DFT results

According to r²SCAN+rVV10, Cs₂OsBrCl₅ (I4mm, tetragonal) has an Os-projected spin moment magnitude from a calculation with spin-orbit coupling of 1.12 μB.
At the r²SCAN+rVV10 level, TlAgTcCl₆ (P3̄1c, trigonal) shows a Tc-projected spin moment magnitude from a calculation with spin-orbit coupling of 2.02 μB.
At the r²SCAN level, La₂TiPt₄Sn₃ (P4̄m2, tetragonal) shows a Ti-projected spin moment magnitude from a calculation with spin-orbit coupling of 0.66 μB.
According to r²SCAN+rVV10, RbTl₂VBr₈ (P2/m, monoclinic) has a Tl-projected spin moment magnitude from a calculation with spin-orbit coupling of 0.16 μB and a V-projected spin moment magnitude from a calculation with spin-orbit coupling of 1.49 μB.
According to r²SCAN+U, LaNiPoO₆ (C2, monoclinic) has a Ni-projected spin moment magnitude from a calculation with spin-orbit coupling of 0.97 μB and a total spin magnetization with SOC of 1.00 μB per formula unit.
According to r²SCAN, TaNi₄Ir (F4̄3m, cubic) has a Ni-projected spin moment magnitude from a calculation with spin-orbit coupling of 0.40 μB, an Ir-projected spin moment magnitude from a calculation with spin-orbit coupling of 0.24 μB and a total spin magnetization with SOC of 1.61 μB per formula unit.
At the r²SCAN level, Ni₃Pt (Cmmm, orthorhombic) shows a Ni-projected spin moment magnitude from a calculation with spin-orbit coupling of 0.86 μB, a Pt-projected spin moment magnitude from a calculation with spin-orbit coupling of 0.33 μB and a total spin magnetization with SOC of 2.69 μB per formula unit.
According to r²SCAN+U, FrEuMo₂O₈ (P3̄m1, trigonal) has a Eu-projected spin moment magnitude from a calculation with spin-orbit coupling of 5.88 μB and a total spin magnetization with SOC of 5.97 μB per formula unit.
According to r²SCAN+U, FrZnVP₆O₁₈ (P1, triclinic) has a V-projected spin moment magnitude from a calculation with spin-orbit coupling of 1.57 μB and a total spin magnetization with SOC of 2.00 μB per formula unit.
According to r²SCAN+rVV10, NpTeCl (Pmmn, orthorhombic) has a Np-projected spin moment magnitude from a calculation with spin-orbit coupling of 3.54 μB.
According to r²SCAN, Cs₄NpF₁₀ (I4/m, tetragonal) has a Np-projected spin moment magnitude from a calculation with spin-orbit coupling of 0.89 μB.
At the r²SCAN+rVV10 level, CrTa₂Te₂Se₄ (Pc, monoclinic) shows a Cr-projected spin moment magnitude from a calculation with spin-orbit coupling of 2.83 μB and a Ta-projected spin moment magnitude from a calculation with spin-orbit coupling of 0.37 μB.
According to r²SCAN, CoAu₃Zn₄ (P4/mmm, tetragonal) has a Co-projected spin moment magnitude from a calculation with spin-orbit coupling of 1.59 μB.
According to r²SCAN, CdNiIO6 (P-31c) has a Ni-projected spin moment magnitude from a calculation with spin-orbit coupling of 0.85 μB.
At the r²SCAN level, hexagonal PuGa₃ shows a Pu-projected spin moment magnitude from a calculation with spin-orbit coupling of 4.76 μB.
According to r²SCAN, Hf2MnZn (P4/mmm) has a Hf-projected spin moment magnitude from a calculation with spin-orbit coupling of 0.38 μB, a Mn-projected spin moment magnitude from a calculation with spin-orbit coupling of 3.20 μB and a total spin magnetization with SOC of 1.81 μB per formula unit.
At the r²SCAN level, Ba₂AgUO₆ (C2/m, monoclinic) shows an Ag-projected spin moment magnitude from a calculation with spin-orbit coupling of 0.38 μB.
According to r²SCAN, YHfCo₄ (F4̄3m, cubic) has an Y-projected spin moment magnitude from a calculation with spin-orbit coupling of 0.25 μB, a Hf-projected spin moment magnitude from a calculation with spin-orbit coupling of 0.42 μB, a Co-projected spin moment magnitude from a calculation with spin-orbit coupling of 1.36 μB and a total spin magnetization with SOC of 3.76 μB per formula unit.
At the r²SCAN+rVV10 level, Rb₂LaUTe₄ (P2/m, monoclinic) shows a U-projected spin moment magnitude from a calculation with spin-orbit coupling of 2.66 μB and a total spin magnetization with SOC of 2.89 μB per formula unit.
At the r²SCAN+rVV10 level, K₃Bi₃MnSe₈ (R3̄m, rhombohedral) shows a Mn-projected spin moment magnitude from a calculation with spin-orbit coupling of 3.34 μB.
According to r²SCAN+rVV10, OsBrCl₃ (P2₁/c, monoclinic) has an Os-projected spin moment magnitude from a calculation with spin-orbit coupling of 0.92 μB and a Br-projected spin moment magnitude from a calculation with spin-orbit coupling of 0.16 μB.
According to r²SCAN, BiCdIrO6 (P-31c) has an Ir-projected spin moment magnitude from a calculation with spin-orbit coupling of 0.75 μB.
At the r²SCAN+U level, Mg30FeSnO32 (P4/mmm) shows a Fe-projected spin moment magnitude from a calculation with spin-orbit coupling of 3.30 μB.
According to r²SCAN+rVV10, USeBr (P1̄, triclinic) has a U-projected spin moment magnitude from a calculation with spin-orbit coupling of 2.61 μB and a total spin magnetization with SOC of 2.89 μB per formula unit.
According to r²SCAN, V₄Ru₃Pt₂ (C2/m, monoclinic) has a Ru-projected spin moment magnitude from a calculation with spin-orbit coupling of 0.22 μB and a total spin magnetization with SOC of 2.13 μB per formula unit.
At the r²SCAN+U level, FrPuO4 (P4/mmm) shows a Pu-projected spin moment magnitude from a calculation with spin-orbit coupling of 1.05 μB.
According to r²SCAN+rVV10, Ba₂CaNpS₆ (P2₁/c, monoclinic) has a Np-projected spin moment magnitude from a calculation with spin-orbit coupling of 1.41 μB.
According to r²SCAN+U, Mn₃WO₆ (R3, rhombohedral) has a Mn-projected spin moment magnitude from a calculation with spin-orbit coupling of 4.14 μB and a total spin magnetization with SOC of 5.00 μB per formula unit.
At the r²SCAN+rVV10 level, K₂Rh₂USe₆ (C2/m, monoclinic) shows a U-projected spin moment magnitude from a calculation with spin-orbit coupling of 1.72 μB.
At the r²SCAN level, Ni₂Pt₆B (Fm3̄m, cubic) shows a Ni-projected spin moment magnitude from a calculation with spin-orbit coupling of 1.26 μB.
According to r²SCAN, Y₃Rh₂Ir (P4/mmm, tetragonal) has an Ir-projected spin moment magnitude from a calculation with spin-orbit coupling of 0.25 μB and a total spin magnetization with SOC of 0.19 μB per formula unit.
According to r²SCAN+rVV10, KLiNp₂Br₈ (P1̄, triclinic) has a Np-projected spin moment magnitude from a calculation with spin-orbit coupling of 3.61 μB and a total spin magnetization with SOC of 7.76 μB per formula unit.